DFT results

* NiCp adsorbed on Ni(111): rev-vdW-DF2 d<sub>min</sub>(Ni_ads-Ni_surf) 2.32 Å, Ni–C bond distance in the adsorbate 2.10 Å, carbon–carbon bond length in the adsorbate 1.43 Å
* the aqueous conversion of [Hf(C2H5NO2)(OH)2(H2O)3]²⁺ (distorted pentagonal bipyramidal, singlet, ligand bound by 2 carboxyl O, protonated at amine N) to [Hf(C2H5NO2)(OH)2(H2O)5]²⁺ (dodecahedral, singlet, ligand bound by 1 carboxyl O, protonated at amine N), balanced by liquid water; ligand, in any protonation state: glycinate: PBE0-D3(BJ)/SMD//B3LYP-D4 with no outer waters (remark: not checked against measurements) change in standard Gibbs free energy at 25 °C 29.7 kJ/mol
* TiNi2Cu (space group Pmmn), with the a axis shorter than b: r2SCAN + SOC (remark: not checked against measurements) areal ballistic conductance for transport normal to the (001) plane 0.438 ×10¹⁵ S/m², areal ballistic conductance for transport normal to the (100) plane 0.776 ×10¹⁵ S/m², areal ballistic conductance for transport normal to the (010) plane 0.730 ×10¹⁵ S/m², areal ballistic conductance for transport normal to the (110) plane 0.710 ×10¹⁵ S/m², areal ballistic conductance for transport normal to the (101) plane 0.626 ×10¹⁵ S/m², areal ballistic conductance for transport normal to the (011) plane 0.555 ×10¹⁵ S/m²
* MeSH adsorbed on bare Cu(111), coverage 1.14 per nm², intact: RPBE (remark: the same calculation in r2SCAN+rVV10 missed its lab check) adsorbate binding energy E<sub>b</sub> (more negative = stronger binding) -0.13 eV